| Compound | System | Theory | Remark | Result |
|---|---|---|---|---|
| amorphous HfO2 with 6.7 OH per nm² | surface Hf atom (bonded to 6 O, and to F of the adsorbate; 3.1 Å below the adsorbate-free surface's top heavy atom) beside intact adsorbed SiF4, coverage 0.84 per nm² | HSE06 ΔSCF on r²SCAN+rVV10 geometries | its lab check passed, but had no case like this; one small patch, and a learned potential made the glass; less sure for a transition metal in a compound | E_B(Hf 4f7/2) − E_B(substrate Hf 4f7/2) 0.77 eV |
| α-cristobalite SiO2(101) with 4.9 single silanols per nm² | Hf atom (in C12H16HfN; bonded to N and 10 C, and to O of the surface) of the adsorbed product of the step O-Hf(MeCp)2(OMe)* + NH3 → O-Hf(MeCp)2(NH2)* + MeOH (earlier: Hf(MeCp)2Me(OMe) binds at O-H and loses Me as CH4), coverage 0.61 per nm² | r²SCAN ΔSCF on r²SCAN+rVV10 geometries | not checked against measurements; the product may have lower forms; less sure for a transition metal in a compound | core-level Hf 4f7/2 binding-energy shift (relative to Hf bonded to O and 11 C in gaseous Hf(MeCp)2Me(OMe)) 0.77 eV; initial-state part of the Hf 4f7/2 shift (relative to Hf bonded to O and 11 C in gaseous Hf(MeCp)2Me(OMe)) 1.31 eV; final-state (screening) part of the Hf 4f7/2 shift (relative to Hf bonded to O and 11 C in gaseous Hf(MeCp)2Me(OMe)) -0.54 eV |